The reaction [C7H5O2]* + HfCl4 → Cl* + [C7H5O2]HfCl3 at a full inhibitor layer of benzoic acid (bound by PhCOOH + NH2* → C7H5O2* + NH3; 4.3 per nm²), less one molecule per cell, on amorphous Si₃N₄ surface with 4.3 NH₂ nm⁻² and 4.3 NH nm⁻² (slab cell with a surface area of 1.16 nm²) was studied in ωB97M-V//r2SCAN+rVV10 (remark: not checked against measurements; its edge-sharing tetrahedra may be unusually reactive; one patch of a glass that a learned potential made; the slab has a lower form), where its transition-state energy (relative to the separated reactants) equals 1.01 eV, its activation barrier (from the adsorbed state) equals 1.74 eV, its reaction energy (from the separated reactants to the adsorbed products) equals -0.16 eV and its reaction energy (from the separated reactants to the separated products) equals 0.40 eV. The reaction [CHO2]* + MoO2Cl2 → Cl* + [CHO2]MoO2Cl at a full inhibitor layer of HCOOH (bound by HCOOH + OH* → CHO2* + H2O; 4.1 per nm²), less one molecule per cell, on amorphous SiO₂ film surface with an areal OH density of 4.1/nm² (slab cell with a surface area of 1.45 nm²) was studied in optB88-vdW//r2SCAN+rVV10 (remark: not checked against measurements; one patch of a glass that a learned potential made; the slab has a lower form), where its transition-state energy (relative to the separated reactants) equals 0.58 eV, its activation barrier (from the adsorbed state) equals 1.65 eV, its reaction energy (from the separated reactants to the adsorbed products) equals -0.28 eV and its reaction energy (from the separated reactants to the separated products) equals 0.45 eV. Within HSE06-D3(BJ)//r2SCAN+rVV10, the reaction [C6H6N]* + MoOCl4 → Cl* + [C6H6N]MoOCl3 at a full inhibitor layer of aniline (bound by aniline + OH* → C6H6N* + H2O; 4.5 per nm²), less one molecule per cell, on amorphous Al₂O₃ film surface with an areal OH density of 7.2/nm² (slab cell with a surface area of 1.11 nm²) (remark: not checked against measurements; from a constrained structure, not a true saddle; its electronic state is in doubt; one patch of a glass that a learned potential made; the slab has a lower form) is found to have a transition-state energy (relative to the separated reactants) of -0.77 eV and an activation barrier (from the adsorbed state) of 0.67 eV. The reaction O-H* + Hf(NMe2)4 → O-Hf(NMe2)3* + HNMe2 (Hf(NMe2)4 = tetrakis(dimethylamido)hafnium) at a full inhibitor layer of aniline (bound by aniline + OH* → C6H6N* + H2O; 4.2 per nm²) on amorphous HfO2 with 6.7 OH per nm² (1.19 nm² cell) was studied in optB88-vdW//r2SCAN+rVV10 (remark: not checked against measurements; a surface atom is drawn up, over an unknown barrier; an unconfirmed saddle; one patch of a glass that a learned potential made), where its transition-state energy (relative to the separated reactants) equals 1.26 eV, its activation barrier (from the adsorbed state) equals 2.23 eV and its shift of the transition-state energy by the inhibitor (inhibited less uninhibited surface, each at its best site) equals 3.27 eV. The reaction HfCl4 → HfCl3* + Cl* at a full inhibitor layer of 1,3-dimethylimidazol-2-ylidene (bound by IMe → C5H7N2* + ½ H2; 3.4 per nm²) on clean (110) facet of W (slab cell with a surface area of 1.48 nm²) was studied in rev-vdW-DF2//r2SCAN+rVV10 (remark: not checked against measurements; from a constrained structure, not a true saddle; the inhibitors move aside, over an unknown barrier; the top may be a constrained point on the way into the layer), where its transition-state energy (relative to the separated reactants) equals 0.12 eV and its shift of the transition-state energy by the inhibitor (inhibited less uninhibited surface, each at its best site) equals 2.74 eV. Within rev-vdW-DF2//r2SCAN+rVV10, the reaction Hf(NMe2)4 → Hf(NMe2)3* + NMe2* (Hf(NMe2)4 = tetrakis(dimethylamido)hafnium) at a full inhibitor layer of methanesulfonic acid (bound by MeSO3H → CH3SO3* + ½ H2; 5.7 per nm²) on clean (0001) facet of Ru (slab cell with a surface area of 1.57 nm²) (remark: not checked against measurements; a structure isn't fully relaxed; an inhibitor lifts off the surface, over an unknown barrier; from a constrained structure, not a true saddle; includes a rearrangement of the surface; the inhibitors move aside, over an unknown barrier) is found to have a transition-state energy (relative to the separated reactants) of 3.37 eV, an activation barrier (from the adsorbed state) of 3.95 eV and a shift of the transition-state energy by the inhibitor (inhibited less uninhibited surface, each at its best site) of 5.93 eV.